Computed values

Formula	Case	Method	Remark	Result
Ge(GeH3)3-GeH3 germanium cluster model with its Ge-Ge bond oxidized by peroxyacetic acid and HF in aqueous solution	+3 explicit H2O, [preassociated etchant] = 1 M, one-step oxidation	LC-ωPBE-D3(BJ)/SMD//B3LYP-D4	this method missed its lab check; B3LYP-D4 and ωB97M-V disagree, so the saddle may be misplaced; ωB97M-V's barriers for Ge and SiGe are far above those from measured etch rates	maximum Gibbs energy rise from the reactants or any minimum to a later transition state at 25 °C 177.0 kJ/mol; log10(k_Eyring/s⁻¹) per bond at 25 °C with 1 mol/L pre-associated etchant -18.2
OH⁻ attack on a TaO(OH)2-OTaO(OH)2 cluster representing Ta2O5 with Ta–O bond rupture in aqueous medium	with 3 extra water molecules treated explicitly, 1 mol L⁻¹ etchant, via hydrolysis	PBE0-D3(BJ)/SMD//B3LYP-D4	this method missed its lab check; the metal has fewer neighbors than in many solids, so may react far more easily than its film; the metal may hold too few waters; ωB97M-V's barriers on metals are below measured ones; forms with a further bridge, which can be much lower, were left out	maximum Gibbs energy rise from the reactants or any minimum to a later transition state at 25 °C 49.6 kJ/mol; log10 of the Eyring rate constant per bond (s⁻¹) at 25 °C and 1 M etchant 4.1
Si nitride Si-N bond cleavage by HF2⁻ (Si(NH2)2(OH)-NHSiH3 cluster, aqueous phase)	4 additional explicit waters, etchant concentration 1 mol/L, associative mechanism, alternative to the lowest-energy path located	ωB97M-V/C-PCM//B3LYP-D4	this method missed its lab check; ωB97M-V's Si-N barriers are far below those from measured etch rates	maximum Gibbs energy rise from the reactants or any minimum to a later transition state at 25 °C 87.1 kJ/mol
wet-chemical scission of the organosilicate low-k model compound Si(OH)2F–CH3 at its Si–C bond by two molecules of HF in aqueous medium	3 explicit H2O added, c(etchant) = 1 mol/L, etchant parts already associated, a second alternative to the lowest path, associative	ωB97M-V/C-PCM//B3LYP-D4	this method missed its lab check	maximum Gibbs energy rise from the reactants or any minimum to a later transition state at 25 °C 161.7 kJ/mol
OH⁻ attack on a SiH2F-GeH3 cluster representing SiGe with Si–Ge bond rupture in aqueous medium	3 additional explicit water molecules, 1 M etchant, associative mechanism	ωB97M-V/C-PCM//B3LYP-D4	this method missed its lab check; rough, as its top isn't a saddle; ωB97M-V's barriers for Ge and SiGe are far above those from measured etch rates	maximum Gibbs energy rise from the reactants or any minimum to a later transition state at 25 °C 38.3 kJ/mol; log10 of the Eyring rate constant per bond (s⁻¹) at 25 °C and 1 M etchant 6.1
the aqueous oxidation of the Ge-H bond of GeH(GeH3)(OH)-H (a cluster model of germanium) by H2O2	3 further explicit waters, etchant at 1 mol/L, an alternative to the lowest path found, one-step oxidation	ωB97M-V/C-PCM//B3LYP-D4	this method missed its lab check; probably too high, as this functional overestimates saddles with a long O-O bond; ωB97M-V's barriers for Ge and SiGe are far above those from measured etch rates	maximum Gibbs energy rise from the reactants or any minimum to a later transition state at 25 °C 164.4 kJ/mol
the aqueous cleavage of the Si-C bond of SiF3-CH2OH (a cluster model of a low-k film, as made or after a plasma) by HF	3 further explicit waters, etchant at 1 mol/L, associative path	DLPNO-CCSD(T)/CBS//B3LYP-D4 plus ωB97M-V/SMD solvation	this method missed its lab check	maximum Gibbs energy rise from the reactants or any minimum to a later transition state at 25 °C 132.4 kJ/mol; log10 of the Eyring rate constant per bond (s⁻¹) at 25 °C and 1 M etchant -10.4
the aqueous cleavage of the W-O bond of WO2(OH)-OWO2OH (a cluster model of WO3) by OH⁻	3 further explicit waters, etchant at 1 mol/L, hydrolysis	ωB97M-V/C-PCM//B3LYP-D4	this method missed its lab check; the vibrations don't confirm a saddle; the metal has fewer neighbors than in many solids, so may react far more easily than its film; the metal may hold too few waters; ωB97M-V's barriers on metals are below measured ones; forms with a further bridge, which can be much lower, were left out	maximum Gibbs energy rise from the reactants or any minimum to a later transition state at 25 °C 31.9 kJ/mol; log10 of the Eyring rate constant per bond (s⁻¹) at 25 °C and 1 M etchant 7.2
attack of aqueous HF2⁻, accompanied by NH4⁺, that breaks the Ge–Ge bond of the Ge cluster model Ge(GeH3)2(OH)-GeH3	3 additional explicit water molecules, 1 M preassociated etchant, alternative associative pathway, not the lowest path found	PBE0-D3(BJ)/SMD//B3LYP-D4	this method missed its lab check; rough, as a constrained structure stands in for a saddle; ωB97M-V's barriers for Ge and SiGe are far above those from measured etch rates	maximum Gibbs energy rise from the reactants or any minimum to a later transition state at 25 °C 142.9 kJ/mol
aqueous-phase Si–O bond scission by H3PO4 + H3O⁺ in the SiO2 model cluster Si(OSiH3)3-OSiH3	3 additional explicit water molecules, 1 M preassociated etchant, alternative associative pathway, not the lowest path found	ωB97M-V/SMD//B3LYP-D4	this method missed its lab check	maximum Gibbs energy rise from the reactants or any minimum to a later transition state at 25 °C 81.3 kJ/mol
the aqueous cleavage of the Si-N bond of Si(NH2)2(OH)-NHSiH3 (a cluster model of silicon nitride) by HF	no further explicit waters, etchant at 1 mol/L, associative path	DLPNO-CCSD(T)/CBS//B3LYP-D4 plus ωB97M-V/SMD solvation	this method missed its lab check; probably overstates the barrier, as another protonated group would leave first; ωB97M-V's Si-N barriers are far below those from measured etch rates	maximum Gibbs energy rise from the reactants or any minimum to a later transition state at 25 °C 118.7 kJ/mol; log10 of the Eyring rate constant per bond (s⁻¹) at 25 °C and 1 M etchant -8.0
Si–O bond scission in aqueous SiF3-OSi(OSiH3)3, a molecular model of SiO2, by H2O with the aid of H3PO4	3 additional explicit waters, etchant concentration 1 mol/L, associative mechanism, alternative to the lowest-energy path located	r²SCAN-D4/SMD//B3LYP-D4	this method missed its lab check; rough, as a constrained structure stands in for a saddle	maximum Gibbs energy rise from the reactants or any minimum to a later transition state at 25 °C 43.8 kJ/mol